Simulation summary

La3N2S(11-20) (space group #164), slab thickness = 3.8 Å / optB88-vdW / work function 2.42 eV
Sc2O(11-20) (space group #164), slab thickness = 6.4 Å / DFT-PBEsol / work function 3.15 eV
VW3 (space group Fm-3m), (110) surface, 6.6 Å film / DFT (LDA) / work function 4.71 eV
ZrNbGa (space group P4/nmm), (100) surface, 7.6 Å film / DFT-HSE06 / work function 3.60 eV
AgSnMnTe3, (001)-cut slab, ~9 Å thick, indexed on the ordered crystal's axes / DFT-PBEsol / work function 4.75 eV
PdAuNiSn2(11-20) (space group #156), slab thickness = 4.4 Å / DFT-r2SCAN / work function 4.60 eV
Ti4TaAl5(101) (space group #123), slab thickness = 8.3 Å / DFT-PBEsol / work function 3.80 eV
Ta2Pd(001) (space group #69), slab thickness = 12.8 Å / DFT-HSE06 / work function 4.73 eV
YbAu2Si2, (100)-cut slab, ≈11 Å thick, Au → Ag substitution at the outermost Au sites / DFT-HSE06 / work function 4.35 eV
La2Ni2Sn (space group P4/mbm), (100) surface, 11.2 Å film / DFT-HSE06 (remark: doubtful) / work function 2.33 eV
Hf5In2(100) (space group #12), slab thickness = 6.3 Å / HSE12s / work function 3.44 eV
WMn2Ga (space group Fm-3m), (110) surface, 4.1 Å film / DFT-r2SCAN (remark: doubtful) / work function 4.46 eV